Calculated properties

Formula & System & Theory & Remark & ¹⁷O C_Q [MHz] \\
\hline
amorphous-phase InGaZnO$_4$ & O atom (bonded to 2 In and 1 Ga; 2.73 Å from the defect) at interstitial H (charge -1; as H on metal; nearest metals In at 1.8 Å, Zn at 2.0 Å, In at 2.2 Å, In at 2.7 Å and Zn at 2.8 Å) & LAK on r²SCAN geometries & such values missed their lab check; a learned potential made the glass; usually not the lowest form at this charge & 4.95 \\